{"compound": "tetragonal W8AlC3", "space_group": "P422, #89", "method": "DFT-PBEsol", "remark": "doubtful: the cell and its end members may not have kept one structure", "formation energy referenced to the I4/mcm phases of W2Al and W2C [meV atom⁻¹]": 72.79}